Simulation summary

rhombohedral W2ZnLa2Sr2O12 (space group R-3m, rhombohedral) | DFT (PBEsol) | E_f -2.78 eV atom⁻¹
monoclinic Hg3SeTe2 (space group Cm, monoclinic), Imm2 ordered phase | DFT (PBEsol) | total energy with respect to the Cc-ordered phase 0.524 meV/atom
triclinic C14H12N2Se4 (space group P-1, triclinic) | rVV10 | E_f 0.02 eV atom⁻¹
Na3Ag3As2 (space group R-3m) | HSE06 hybrid DFT | computed minimum direct band gap 1.140 eV | median energy of optical transitions 3.158 eV
rhombohedral Ga6InAs3Sb4 (space group R3m, rhombohedral) | r2SCAN meta-GGA | E_f -0.26 eV atom⁻¹
tetragonal dinickel germanide (Ni2Ge) (space group P4/nmm, tetragonal) | DFT (PBEsol) | electronic density of states near the Fermi level (within about 0.2 eV) 0.266 states/eV per atom
CuGaF4 (space group P-43m), at 4 GPa | PET-OMAD-S (machine-learned potential) | volume 13.5 A^3/atom
orthorhombic NiZrAs (space group Cmcm, orthorhombic), under biaxial strain of -1.6% in the (001) plane | TASK | computed Eg 0.00 eV
Hf8In (space group I4/mmm) | mBEEF | electronic density of states near the Fermi level (within about 0.2 eV) 0.993 states/eV per atom
monoclinic ordered Sn0.375Ge0.625S (space group Cm, monoclinic), Cm ordering, 38% unlike pairs | HSE06 hybrid DFT (remark: doubtful: it includes the strain energy of another functional's geometry) | energy difference ΔE with respect to the Cm arrangement having 25% dissimilar-atom pairs 0.616 meV/atom
rhombohedral AuRb2Cs3SbAs (space group R3m, rhombohedral) | r2SCAN meta-GGA | electron effective mass m* 0.23 m_0
Mg3ZnPb2S4Se2 (space group P1) | DFT (PBEsol) | hole effective mass mh* harmonically averaged over directions 1.026 m_0
monoclinic MnMg2IBr5 (space group Cm, monoclinic), ↑↓↑↓ spin stacking of (010) planes | HSE06 hybrid DFT | net magnetic moment μ 0.00 μB/atom
orthorhombic NaLaBaS3 (space group Cmcm, orthorhombic) | r2SCAN meta-GGA | E_f -2.12 eV atom⁻¹
trigonal Al2GaN2As (space group P3m1, trigonal), under biaxial strain of +0.75% in the (10-10) plane | r2SCAN meta-GGA | electronic density of states near the Fermi level (within about 0.4 eV) 0.116 states/eV per atom | E_strain 0.990 meV/atom | mean in-plane normal stress in the tension-positive convention 1.719 GPa
monoclinic C4H8N2S2 (space group C2/c, monoclinic), under 6 GPa | r²SCAN+D3(BJ) | hole effective mass mh* harmonically averaged over directions 2.214 m_0